Relaxed structures from a DFT study of P on N's site at the threading screw (c-type) dislocation in AlN (P63mc)

They can include metastable forms and reference structures, such as a clean host or a free molecule. Learned potentials proposed many of the starting structures, and made any amorphous part.

The host after the guest has left (336 Al and 336 N atoms), relaxed in r2SCAN:
672
Lattice="17.0646 -18.8737 2.4891 20.2065 18.8737 -2.4891 0 0 9.9566" pbc="T T T"
N 26.649 11.678 -1.418
N 17.37 11.693 -1.296
N 20.463 11.695 -1.185
N 23.559 11.692 -1.228
N 15.814 14.375 -1.238
N 18.909 14.409 -1.051
Al 14.23 9.906 -1.006
N 22.013 14.403 -1.023
Al 26.674 9.873 -0.883
Al 15.799 7.233 -0.82
Al 25.118 7.183 -0.773
Al 15.789 12.567 -0.779
N 20.45 17.106 -0.751
Al 18.899 7.195 -0.65
Al 17.351 9.895 -0.748
Al 23.566 9.884 -0.693
Al 25.126 12.575 -0.669
Al 17.344 4.51 -0.566
Al 23.567 4.49 -0.563
Al 22.009 7.189 -0.636
Al 20.458 9.888 -0.645
Al 18.905 12.587 -0.589
Al 22.016 12.582 -0.556
Al 20.45 4.499 -0.489
Al 17.34 15.27 -0.433
Al 20.46 15.275 -0.349
N 34.345 1.797 -0.203
N 4.913 4.515 -0.098
Al 1.8 0.887 0.118
Al 4.9 0.888 0.105
N 7.98 4.629 0.102
Al 14.114 -0.922 0.19
Al 26.519 -0.901 0.189
Al 35.949 0.881 0.183
N 31.089 1.766 0.181
N 9.335 2.088 0.178
N 32.813 4.482 0.226
Al 7.943 0.936 0.258
Al 32.772 0.867 0.347
N 9.599 7.23 0.405
Al 15.765 -3.582 0.482
Al 25.073 -3.585 0.482
Al 6.455 3.606 0.489
N 11.069 -4.507 0.599
Al 29.547 -1.306 0.609
N 11.158 4.522 0.59
N 29.702 4.507 0.643
N 11.159 9.93 0.552
N 29.755 -4.501 0.716
Al 11.063 1.509 0.673
Al 12.666 -3.531 0.819
Al 7.981 6.366 0.81
N 12.708 7.227 0.765
Al 26.601 -6.331 0.885
Al 28.063 -3.748 0.925
Al 31.287 3.542 0.933
Al 9.449 3.785 0.886
N 28.184 7.192 0.855
N 14.257 9.929 0.897
N 12.872 1.973 1.034
N 26.635 9.876 1.018
N 7.984 -4.488 1.06
N 28.084 1.855 1.077
N 26.595 4.519 1.065
N 14.279 4.567 1.094
N 15.814 7.227 1.081
N 25.076 7.196 1.125
N 17.362 9.911 1.15
N 15.812 12.623 1.114
Al 11.133 -6.293 1.176
N 31.275 -1.838 1.246
N 9.569 -1.736 1.23
Al 11.118 6.322 1.17
N 18.898 7.189 1.25
N 23.544 9.898 1.207
N 25.098 12.596 1.234
Al 9.574 -9.002 1.311
Al 29.734 -6.277 1.298
N 17.341 4.482 1.334
N 23.528 4.484 1.338
Al 29.774 6.281 1.26
N 21.99 7.188 1.265
Al 12.673 9.021 1.327
N 20.453 9.898 1.255
N 18.914 12.61 1.309
N 22.005 12.603 1.344
N 4.909 -4.477 1.359
N 20.436 4.477 1.413
Al 9.57 -3.62 1.515
N 6.434 -1.773 1.539
N 25.05 1.791 1.486
Al 28.183 3.656 1.497
Al 28.223 8.976 1.454
Al 14.223 11.719 1.504
N 17.37 15.317 1.457
N 20.463 15.304 1.549
Al 8.022 -6.305 1.551
Al 29.563 0.944 1.606
N 15.766 1.754 1.568
N 18.874 1.772 1.648
N 21.978 1.774 1.637
Al 12.702 3.693 1.556
Al 26.653 6.307 1.607
Al 14.234 6.358 1.577
Al 15.785 9.022 1.634
Al 31.285 -3.605 1.698
N 3.355 -1.769 1.692
N 34.372 -1.757 1.724
Al 25.106 8.983 1.707
Al 26.659 11.648 1.665
Al 17.331 6.305 1.81
Al 23.55 6.296 1.833
Al 18.895 8.993 1.806
Al 22.004 8.989 1.831
Al 17.346 11.697 1.777
Al 23.562 11.682 1.85
Al 15.778 14.405 1.808
Al 6.476 -3.61 1.925
N 20.417 -0.921 1.95
Al 15.769 3.613 1.907
Al 25.097 3.62 1.896
Al 20.443 6.295 1.898
Al 20.455 11.686 1.891
N 17.298 -0.928 1.974
N 23.516 -0.92 1.959
N 1.795 0.926 2.018
N 4.902 0.934 2.011
Al 18.902 14.382 2.029
Al 3.366 -3.601 2.096
N 14.092 -0.974 2.11
N 26.543 -0.876 2.052
N 7.948 0.948 2.123
N 35.939 0.926 2.077
Al 26.577 0.965 2.12
Al 18.879 3.605 2.057
Al 21.99 3.603 2.054
Al 22.014 14.378 2.054
N 18.868 -3.611 2.24
N 21.984 -3.607 2.248
Al 7.884 -0.88 2.233
Al 10.668 -0.705 2.21
Al 14.134 0.95 2.179
N 32.757 0.931 2.245
N 18.863 -14.377 2.349
Al 17.312 0.913 2.319
Al 20.427 0.914 2.337
Al 23.532 0.923 2.3
Al 20.458 17.072 2.318
N 20.428 -6.293 2.426
N 15.75 -3.619 2.378
N 25.101 -3.592 2.386
Al 32.731 -0.962 2.381
Al 1.802 -0.908 2.406
Al 4.898 -0.908 2.353
Al 35.947 -0.912 2.43
N 10.976 1.012 2.439
N 6.474 3.63 2.395
N 15.734 -14.387 2.45
N 17.308 -11.695 2.523
N 20.423 -11.676 2.49
N 18.869 -8.992 2.517
N 21.98 -8.969 2.548
N 17.314 -6.304 2.483
N 23.548 -6.286 2.52
N 23.523 -11.631 2.608
N 15.76 -9.012 2.631
Al 18.864 -1.78 2.642
Al 21.97 -1.774 2.642
N 14.189 -11.696 2.699
N 25.105 -8.967 2.733
N 14.207 -6.344 2.685
N 12.637 -3.683 2.724
Al 15.738 -1.768 2.715
Al 25.05 -1.752 2.731
Al 3.351 1.785 2.694
N 9.553 3.711 2.746
N 8.027 6.343 2.71
N 26.662 -6.268 2.787
N 28.194 -3.548 2.788
Al 28.107 -1.665 2.845
Al 34.375 1.748 2.841
Al 6.435 1.793 2.784
N 31.278 3.63 2.829
Al 17.312 -15.298 2.901
Al 20.42 -15.291 2.87
N 12.642 -9.001 2.883
Al 20.427 -4.474 2.892
Al 18.873 -12.597 3.042
N 11.078 -11.688 2.993
Al 17.325 -4.482 2.953
Al 23.535 -4.465 2.967
Al 4.906 4.493 2.976
Al 14.197 -15.311 3.075
Al 15.766 -12.608 3.147
Al 21.971 -12.577 3.085
Al 17.329 -9.905 3.145
Al 20.426 -9.883 3.106
Al 18.879 -7.185 3.062
Al 21.978 -7.166 3.085
N 11.086 -6.308 3.077
Al 9.493 1.864 3.051
N 11.159 6.297 3.071
Al 23.519 -9.852 3.221
N 9.536 -8.996 3.211
Al 15.787 -7.214 3.188
N 29.784 -6.21 3.205
Al 14.241 -4.543 3.168
Al 7.976 4.538 3.231
N 29.737 6.288 3.16
N 12.71 8.998 3.227
Al 14.224 -9.908 3.326
Al 25.081 -7.164 3.268
Al 26.622 -4.447 3.251
Al 12.724 -1.96 3.311
Al 32.871 4.488 3.287
Al 12.662 -12.61 3.39
N 9.429 -3.724 3.384
N 29.605 1.129 3.423
Al 31.318 1.851 3.352
N 28.103 3.696 3.382
N 28.194 8.98 3.355
N 14.267 11.706 3.402
Al 26.638 -9.851 3.476
Al 12.679 -7.211 3.473
N 7.962 -6.332 3.452
N 12.669 3.538 3.454
N 14.247 6.288 3.472
N 26.615 6.312 3.51
Al 9.567 7.215 3.474
N 15.806 8.994 3.533
Al 11.123 -9.907 3.618
Al 28.195 -7.144 3.594
N 31.339 -3.437 3.62
N 25.087 8.987 3.608
Al 11.128 9.921 3.628
N 26.642 11.665 3.566
Al 11.104 -4.52 3.665
Al 11.075 4.514 3.687
Al 29.76 4.494 3.726
N 17.345 6.278 3.709
N 23.534 6.279 3.736
N 18.91 8.978 3.705
N 22.002 8.984 3.733
N 17.384 11.677 3.673
N 15.882 14.363 3.695
Al 9.57 -7.216 3.834
Al 29.737 -4.412 3.8
N 6.436 -3.575 3.835
N 10.966 -1.366 3.801
N 15.783 3.57 3.798
N 25.067 3.584 3.805
N 20.444 6.275 3.799
N 20.468 11.69 3.792
N 23.558 11.696 3.751
Al 12.663 7.211 3.853
Al 28.219 7.187 3.93
N 18.938 14.394 3.929
N 3.349 -3.571 3.995
N 26.546 0.899 3.984
N 18.882 3.577 3.955
N 21.98 3.575 3.954
Al 14.226 9.907 3.975
N 22.027 14.402 3.955
N 7.908 -0.863 4.08
N 14.125 0.871 4.093
Al 28.052 1.967 4.064
Al 14.197 4.5 4.148
Al 26.667 9.868 4.101
Al 7.974 -4.597 4.176
Al 9.291 -2.055 4.208
N 17.307 0.879 4.212
N 20.424 0.883 4.236
N 23.522 0.885 4.201
Al 26.629 4.552 4.182
Al 15.775 7.203 4.158
Al 25.099 7.203 4.211
Al 17.348 9.881 4.226
Al 15.816 12.56 4.18
N 20.506 17.106 4.22
N 1.802 -0.876 4.304
N 4.887 -0.873 4.252
N 32.81 -0.859 4.295
N 35.969 -0.87 4.319
Al 12.463 1.775 4.253
Al 18.888 7.189 4.326
Al 21.998 7.192 4.344
Al 20.454 9.885 4.332
Al 23.56 9.89 4.287
Al 25.127 12.578 4.31
Al 4.91 -4.504 4.437
Al 17.313 4.499 4.41
Al 23.543 4.502 4.419
Al 18.913 12.576 4.389
Al 22.018 12.583 4.422
N 18.893 -1.81 4.541
N 22.009 -1.804 4.543
Al 20.434 4.498 4.49
Al 17.386 15.271 4.533
N 15.806 -1.825 4.61
N 25.155 -1.791 4.63
N 3.377 1.812 4.595
Al 15.708 1.808 4.589
Al 25.087 1.824 4.61
Al 20.481 15.275 4.625
Al 6.439 -1.806 4.677
N 6.517 1.816 4.686
Al 18.863 1.81 4.717
Al 21.982 1.81 4.718
N 34.411 1.805 4.744
N 17.308 -15.267 4.801
N 20.425 -15.259 4.771
N 20.446 -4.494 4.793
Al 3.356 -1.806 4.775
Al 31.276 -1.786 4.772
Al 34.397 -1.794 4.756
N 28.361 -1.683 4.752
N 18.875 -12.58 4.943
N 17.332 -4.51 4.853
N 23.578 -4.483 4.872
N 9.696 1.868 4.908
N 4.935 4.504 4.879
N 14.184 -15.279 4.97
N 15.755 -12.589 5.047
N 21.988 -12.562 4.987
N 17.327 -9.904 5.046
N 20.437 -9.879 5.008
N 18.885 -7.196 4.963
N 22.001 -7.176 4.987
Al 17.348 -0.881 5.045
Al 20.445 -0.88 5.027
Al 23.558 -0.868 5.041
N 23.549 -9.857 5.12
N 15.786 -7.239 5.088
N 14.268 -4.622 5.064
N 26.722 -4.455 5.143
N 12.917 -2.08 5.143
Al 26.695 -0.819 5.084
Al 1.818 0.887 5.095
Al 4.936 0.885 5.094
N 8.056 4.527 5.122
Al 17.303 -17.096 5.213
N 14.206 -9.9 5.227
N 25.125 -7.17 5.165
Al 14.308 -0.927 5.216
Al 8.129 0.93 5.187
Al 35.981 0.882 5.157
N 31.387 1.888 5.199
N 32.849 4.519 5.189
N 12.644 -12.579 5.287
Al 18.889 -3.578 5.319
Al 21.997 -3.572 5.324
Al 18.869 -14.397 5.425
N 26.675 -9.862 5.375
N 12.65 -7.218 5.376
Al 15.792 -3.598 5.443
N 29.591 -1.016 5.375
Al 32.907 0.889 5.358
N 9.61 7.21 5.372
Al 15.759 -14.409 5.525
N 11.092 -9.903 5.519
N 28.249 -7.159 5.49
Al 20.434 -6.273 5.504
Al 25.108 -3.556 5.479
Al 6.478 3.588 5.482
N 11.157 9.9 5.527
Al 17.325 -11.705 5.6
Al 20.424 -11.684 5.567
Al 18.88 -8.988 5.594
Al 21.977 -8.966 5.628
Al 17.338 -6.292 5.556
Al 23.541 -6.263 5.601
N 11.092 -4.511 5.563
Al 11.191 -1.496 5.649
Al 29.738 1.029 5.609
N 11.178 4.515 5.58
N 29.73 4.485 5.627
Al 23.514 -11.656 5.693
Al 15.789 -9.016 5.711
N 9.541 -7.209 5.735
N 29.847 -4.419 5.7
Al 14.223 -11.7 5.775
Al 25.086 -8.963 5.809
Al 14.267 -6.356 5.778
Al 9.579 3.541 5.806
Al 8.018 6.306 5.78
N 12.705 7.207 5.751
N 28.19 7.192 5.83
Al 26.651 -6.255 5.851
Al 12.802 -3.776 5.853
Al 28.215 -3.489 5.861
N 28.067 1.851 5.91
Al 31.358 3.607 5.945
N 14.261 9.899 5.874
Al 12.677 -9.009 5.962
N 9.383 -1.962 6.02
N 14.267 4.497 6.031
N 26.649 9.893 6
Al 11.121 -11.698 6.076
Al 11.132 -6.311 6.142
N 7.974 -4.554 6.081
N 26.63 4.504 6.082
N 15.81 7.199 6.054
N 25.089 7.193 6.111
N 17.375 9.875 6.126
N 15.86 12.535 6.08
N 12.684 1.748 6.194
Al 11.114 6.298 6.159
Al 29.775 6.272 6.231
N 18.906 7.178 6.228
N 22 7.181 6.245
N 20.461 9.89 6.234
N 23.552 9.898 6.187
N 25.111 12.605 6.209
Al 9.576 -9.004 6.289
Al 29.747 -6.233 6.279
N 4.912 -4.471 6.337
N 17.344 4.482 6.313
N 23.549 4.465 6.32
Al 12.674 9.002 6.305
N 18.927 12.593 6.291
N 22.016 12.602 6.323
N 20.447 4.472 6.391
Al 28.23 8.979 6.432
N 17.39 15.291 6.441
Al 9.551 -3.682 6.539
N 25.128 1.729 6.515
N 15.815 1.781 6.493
Al 12.68 3.629 6.486
Al 28.221 3.582 6.488
Al 14.229 6.311 6.531
Al 14.237 11.686 6.47
N 20.48 15.302 6.525
Al 8.017 -6.346 6.554
N 31.677 -1.82 6.626
N 6.489 -1.744 6.573
N 18.895 1.773 6.619
N 22.004 1.765 6.619
Al 26.669 6.3 6.596
Al 15.787 8.998 6.607
Al 26.683 11.678 6.643
Al 31.416 -3.654 6.745
N 3.385 -1.765 6.676
N 34.546 -1.767 6.655
Al 25.118 8.988 6.687
Al 17.336 6.3 6.788
Al 23.563 6.285 6.812
Al 18.906 8.978 6.786
Al 22.013 8.984 6.81
Al 17.372 11.65 6.759
Al 23.576 11.685 6.827
Al 15.866 14.266 6.82
Al 6.485 -3.604 6.904
N 20.45 -0.924 6.928
N 23.577 -0.938 6.936
Al 15.776 3.616 6.884
Al 25.126 3.587 6.88
Al 20.451 6.289 6.877
Al 20.469 11.679 6.87
N 26.799 -1.034 7.008
N 17.346 -0.928 6.951
N 1.824 0.929 6.997
N 4.948 0.936 6.989
Al 18.889 3.604 7.031
Al 22.004 3.596 7.034
Al 18.927 14.37 7.003
Al 22.031 14.377 7.032
N 17.318 -17.065 7.113
Al 3.377 -3.598 7.078
N 14.305 -0.937 7.08
Al 26.746 0.897 7.107
N 35.986 0.932 7.063
N 8.155 0.983 7.108
N 18.884 -3.613 7.22
N 21.998 -3.613 7.223
Al 8.122 -0.942 7.176
Al 30.224 -0.817 7.189
Al 11.57 0.731 7.173
Al 14.361 0.891 7.19
N 32.91 0.931 7.241
N 18.875 -14.378 7.326
N 15.774 -3.623 7.35
Al 4.944 -0.905 7.335
Al 17.352 0.914 7.292
Al 20.448 0.911 7.314
Al 23.566 0.906 7.281
Al 20.487 17.066 7.307
N 15.751 -14.381 7.425
N 20.433 -6.298 7.404
N 25.115 -3.626 7.371
N 11.284 -0.987 7.404
Al 1.841 -0.905 7.387
Al 33.091 -0.898 7.419
Al 36.043 -0.908 7.414
N 6.495 3.626 7.379
N 17.315 -11.694 7.501
N 20.432 -11.682 7.468
N 18.874 -8.995 7.495
N 21.987 -8.982 7.528
N 17.322 -6.308 7.458
N 23.549 -6.297 7.5
N 23.544 -11.668 7.59
N 15.765 -9.008 7.612
Al 18.894 -1.781 7.623
Al 22.001 -1.781 7.618
N 29.821 0.935 7.576
N 14.2 -11.683 7.676
N 25.103 -8.991 7.705
N 14.222 -6.332 7.679
N 26.657 -6.329 7.739
N 12.696 -3.698 7.712
N 28.215 -3.695 7.744
Al 15.813 -1.786 7.736
Al 25.132 -1.774 7.68
Al 3.38 1.787 7.669
Al 6.508 1.775 7.72
N 9.608 3.692 7.712
N 8.038 6.349 7.673
Al 20.434 -15.293 7.847
N 31.313 3.608 7.835
Al 17.324 -15.297 7.878
N 12.644 -8.995 7.862
Al 17.338 -4.488 7.928
Al 20.436 -4.478 7.87
Al 34.436 1.784 7.852
Al 14.218 -15.302 8.041
Al 18.879 -12.599 8.021
N 11.085 -11.685 7.977
Al 18.883 -7.188 8.04
N 11.091 -6.283 8.043
Al 23.536 -4.475 7.954
Al 12.758 -1.85 8.013
Al 4.918 4.485 7.958
Al 15.773 -12.603 8.124
Al 21.98 -12.59 8.066
Al 17.332 -9.904 8.125
Al 20.429 -9.889 8.085
Al 21.98 -7.177 8.065
N 11.162 6.315 8.061
N 29.738 6.264 8.131
Al 23.525 -9.879 8.196
N 9.541 -8.981 8.19
Al 15.795 -7.212 8.175
Al 25.076 -7.193 8.239
N 29.781 -6.284 8.177
Al 14.27 -4.528 8.195
Al 26.617 -4.532 8.204
Al 31.292 1.77 8.181
Al 8.004 4.549 8.161
N 12.712 9.002 8.206
Al 14.228 -9.9 8.307
Al 28.138 -1.973 8.3
Al 9.519 1.969 8.3
Al 32.887 4.478 8.284
N 28.197 8.971 8.332
Al 12.678 -12.592 8.371
Al 12.682 -7.203 8.447
N 8.002 -6.275 8.45
N 9.581 -3.522 8.438
N 28.196 3.511 8.393
N 12.82 3.735 8.357
N 14.288 6.341 8.433
N 14.263 11.696 8.374
Al 26.635 -9.875 8.451
N 26.645 6.266 8.491
Al 9.566 7.212 8.458
N 15.818 9.01 8.508
Al 11.124 -9.901 8.599
Al 28.186 -7.182 8.571
N 31.454 -3.787 8.589
Al 11.145 4.526 8.646
N 25.098 8.977 8.585
Al 11.122 9.902 8.607
Al 11.176 -4.502 8.661
Al 29.785 4.47 8.703
N 17.358 6.287 8.691
N 23.547 6.268 8.711
N 18.912 8.985 8.687
N 22.006 8.982 8.71
Al 9.587 -7.199 8.825
Al 29.758 -4.508 8.782
N 6.467 -3.561 8.796
N 29.88 -1.489 8.779
N 11.28 1.381 8.775
N 15.814 3.584 8.795
N 25.093 3.553 8.771
N 20.453 6.276 8.777
Al 12.679 7.221 8.82
N 18.902 3.577 8.931
N 21.996 3.572 8.932
Al 28.228 7.176 8.912
N 3.369 -3.57 8.976
N 26.688 0.807 9.007
N 14.337 0.873 9.039
Al 8.055 -4.49 9.134
N 8.128 -0.861 9.092
Al 28.359 1.738 9.106
Al 26.681 4.477 9.132
Al 14.278 4.604 9.146
N 4.944 -0.871 9.228
N 17.361 0.88 9.192
N 20.446 0.881 9.213
N 23.55 0.873 9.173
Al 12.957 2.063 9.177
Al 31.539 -2.057 9.321
Al 9.791 -1.767 9.251
N 1.827 -0.877 9.286
N 32.961 -0.887 9.274
N 36.003 -0.881 9.317
Al 4.941 -4.494 9.412
N 18.859 -1.809 9.524
N 21.965 -1.812 9.516
Al 25.15 1.798 9.546
Al 6.546 -1.8 9.592
N 15.724 -1.81 9.638
N 25.037 -1.827 9.572
N 3.351 1.814 9.568
N 6.441 1.833 9.616
Al 15.812 1.814 9.628
N 20.438 -15.258 9.748
Al 3.393 -1.804 9.747
Al 18.897 1.812 9.703
Al 22.007 1.808 9.692
N 17.322 -15.26 9.779
N 17.304 -4.503 9.832
N 20.424 -4.497 9.771
Al 34.462 -1.821 9.789
N 14.208 -15.263 9.943
N 18.876 -12.576 9.921
N 18.871 -7.193 9.942
N 23.538 -4.503 9.853
N 12.545 -1.86 9.87
N 15.76 -12.581 10.025
N 21.99 -12.57 9.966
N 17.319 -9.893 10.025
N 20.431 -9.881 9.986
N 21.985 -7.185 9.965
Al 17.307 -0.878 10.035
Al 20.417 -0.881 10.005
Al 23.503 -0.877 10.01
N 23.538 -9.872 10.095
N 15.76 -7.209 10.072
N 25.088 -7.219 10.14
N 26.603 -4.615 10.099
N 14.187 -4.522 10.087
N 27.877 -2.094 10.123
Al 17.333 -17.087 10.194
N 14.201 -9.895 10.206
N 12.648 -12.587 10.271
N 12.635 -7.208 10.345
Al 18.869 -3.578 10.297
Al 21.973 -3.575 10.304
Al 18.879 -14.393 10.404
N 26.667 -9.874 10.354
Al 15.773 -14.397 10.503
Al 20.425 -11.686 10.545
N 11.09 -9.904 10.498
N 28.223 -7.194 10.476
Al 17.324 -6.284 10.539
Al 20.423 -6.274 10.482
Al 17.326 -11.697 10.578
Al 18.875 -8.985 10.573
Al 21.971 -8.971 10.604
Al 23.525 -6.277 10.575
Al 23.517 -11.664 10.664
Al 15.778 -8.999 10.69
N 9.544 -7.202 10.722
Al 14.225 -6.302 10.75
Al 14.224 -11.697 10.756
Al 25.07 -8.988 10.788
Al 12.673 -9 10.939
Al 11.119 -11.704 11.049
N 17.295 -17.066 12.095
